As measured, CoFe (phase not stated) at ambient pressure has a band gap of 0 eV (metallic, no gap). We ran revPBE on CoFe (Pm-3m) (at 6 GPa) and found that its computed bandgap energy is 0.00 eV.